First-principles data

When a Sn substitutional on Y (Sn_Y) in cubic Y₂O₃ (charge 0, spin 1/2, on the Y site with 6 O at a mean 2.28 Å, about S6 symmetry, nucleus: Y with 6 O at 2.28 to 2.29 Å, 5.3 Å from the atom with the most spin, mean of 6 alike) is calculated with PBEsol on HSE06 geometries (remark: this charge is never the stable one; the isotropic part lacks core polarization), the isotropic part of the ⁸⁹Y hyperfine tensor is -3.01 MHz and the Y-89 axial HFCC b (A∥ = a_iso + 2b) is -0.06 MHz. When the Y-Y pair (Y_Ge–Y_Ge) in α-quartz GeO₂ (No. 152) (charge -1, spin 1/2, about C1 symmetry, nucleus: Y with 7 O at 2.09 to 3.01 Å, part of the defect, 4.74 Å from the atom with the most spin) is calculated with r2SCAN on HSE06 geometries (remark: this charge is never the stable one; the isotropic part lacks core polarization), the isotropic part of the ⁸⁹Y hyperfine tensor is -2.17 MHz and the Y-89 axial HFCC b (A∥ = a_iso + 2b) is -0.53 MHz. When the Y-Cu pair (Y_Hf–Cuᵢ) in monoclinic HfO₂ (No. 14) (charge +1, spin 1/2, about C1 symmetry, nucleus: Y with 7 O at 2.16 to 2.34 Å, part of the defect, 3.0 Å from the atom with the most spin) is calculated with HSE06 hybrid DFT (remark: hardly checked against measurements for such a metal; the isotropic part lacks core polarization), the isotropic part of the ⁸⁹Y hyperfine tensor is 1.11 MHz and the Y-89 axial HFCC b (A∥ = a_iso + 2b) is 0.05 MHz. We ran r2SCAN on HSE06 geometries on Li on Al's site next to Y on Al's site in wurtzite AlN (P63mc) (charge -1, spin 1/2, about Cs symmetry, nucleus: Y with 5 N at 2.15 to 2.70 Å, part of the defect, 2.16 Å from the atom with the most spin) (remark: the isotropic part lacks core polarization) and found that its isotropic part of the ⁸⁹Y hyperfine tensor is -6.50 MHz and its Y-89 axial HFCC b (A∥ = a_iso + 2b) is -5.86 MHz.